DFT results

β-Si3N4(0001) with 6.0 OH and 6.0 NH per nm², Hf atom (in Cl3Hf; bonded to 3 Cl, and to O of the surface) of the adsorbed product of the step O-H* + HfCl4 → O-HfCl3* + HCl, coverage 0.67 per nm² by r²SCAN ΔSCF on r²SCAN+rVV10 geometries (remark: not checked against measurements; the surface is metastable, as it has a lower form; the product may have lower forms; less sure, as electrons probably drifted into a level that the hole pulls down; less sure for a transition metal in a compound) → shift in Hf 4f7/2 core ionisation energy relative to hafnium attached to 4 Cl in HfCl4 gas -0.87 eV, final-state component ΔE_final of the Hf 4f7/2 shift from Hf bonded to 4 Cl in HfCl4 gas -0.85 eV
methanol on clean Mo(110), coverage 0.89 per nm², reacted: split into CH3O (on Mo) and H (on Mo), 1 O-H bond opened by r²SCAN+rVV10 (remark: this method missed its lab check; other products may be lower) → reactive adsorption energy from the gas (negative if exothermic) -2.66 eV